Computed values

CeOS (space group P3m1, no. 156), neutral Ce vacancy (4-fold site), 36-atom supercell, elemental reference states
functional: SevenNet-l3i5+D3(BJ) (machine-learned potential)
E_form: 8.1 eV

ZnSnBr6 (space group R3, no. 146), two-dimensional crystal, 2L
functional: PBE+D3(BJ)
⟨d_NN⟩: 2.631 Å
separation of the outermost nuclei along the surface normal: 9.343 Å
average interlayer spacing: 6.289 Å

NiZnSn2 (11-20) surface (space group P-3m1, no. 164), 8.3-Å-thick slab
functional: DFT-LDA
remark: doubtful: it includes the strain energy of another functional's geometry
E_surf: 1.1 J m-2

VFeB2 (space group Amm2, no. 38)
functional: DFT (PBE)
ν_H: 0.210
v_L (polycrystal): 9.156 km s⁻¹
transverse elastic wave velocity in the polycrystal: 5.550 km s⁻¹
elastic Debye temperature θ_D: 890.7 K